Simulation summary

* Cu2LaSi(10-12) slab in P63/mmc: r2SCAN meta-GGA specific surface energy 1.25 J/m²
* Ca3Ge3Lu2O12 in Ia-3d: r2SCAN meta-GGA calculated band-gap energy 3.78 eV
* Ba4Ti3O10 in Fmm2: r2SCAN meta-GGA formation energy from the elements -3.37 eV per atom
* Pd2Pt3Sr in P6/mmm: r2SCAN meta-GGA B_0 158 GPa
* Al2As2Sr in P21/c: r2SCAN meta-GGA formation energy from the elements -0.82 eV per atom
* Cl2InLi3Se2 in P-4m2: r2SCAN+rVV10 volume per atom 22.9 Å3/atom
* LuMoN3 in C2/c: HSE06 hybrid DFT calculated band-gap energy 2.71 eV
* I4Mg3SnTe2 in R-3m: G0W0@r2SCAN (with r2SCAN's spin-orbit coupling added) calculated G0W0+SOC direct band gap 2.33 eV, calculated energy difference between the lowest direct and fundamental quasiparticle gaps (G₀W₀ including spin–orbit coupling) 0.86 eV
* Ba2SbSc2Sn in P4/nmm: r2SCAN+rVV10 volume per atom 33.2 Å3/atom
* γ′-GaNi3: r2SCAN meta-GGA B_0 203 GPa
* S24Sc4Zr9 in C2/m: r2SCAN+rVV10 formation energy from the elements -1.88 eV per atom
* BCsPd15S2 in P1: r2SCAN meta-GGA formation energy from the elements -0.22 eV per atom
* MgMoO6Pt in P312: NEVPT2 E(³T_2) of Ni²⁺ 0.89 eV, E(³T_1(F)) of Ni²⁺ 1.52 eV, Ni²⁺ ³A_2 → ³T_1(P) transition energy 3.18 eV
* AlCsN5Si2Ta in P3m1: r2SCAN+rVV10 B_0 38 GPa
* Cl5LaTl2(210) slab in Pnma: r2SCAN+rVV10 specific surface energy 0.34 J/m²
* AsInS2Zr2(0001) slab in P-3m1: r2SCAN meta-GGA specific surface energy 0.08 J/m²
* AlO6SbSi(100) slab in P42nm: r2SCAN meta-GGA specific surface energy 1.46 J/m²
* TaWC in P4/nmm: r2SCAN meta-GGA volume per atom 13.0 Å3/atom
* Ca2Cu3TaO6 in C2/m, element: Ca: r2SCAN, initial state alone site-averaged Ca 2p3/2 BE (initial-state approximation) 342.77 eV, maximum Ca 2p3/2 BE difference between sites (initial-state estimate) 0.00 eV
* Ba4TiBi4 in P42/nmc: r2SCAN+rVV10 mass density 6.31 g cm⁻³, E_compound − E_competing phases 21 meV per atom, cohesion energy 3.66 eV per atom
* CdNi4Pr in F-43m: r2SCAN meta-GGA volume per atom 14.9 Å3/atom
* CV2(01-12) slab in P-3m1: r2SCAN meta-GGA workfunction 3.99 eV
* Mg3O4Zn in Pmmm: r2SCAN meta-GGA formation energy from the elements -2.62 eV per atom
* BiSe in R-3m: r2SCAN+D4 formation energy from the elements -0.30 eV per atom [lab value: BiSe (P-3m1): formation enthalpy -46.1 kJ/mol (298.15 K)]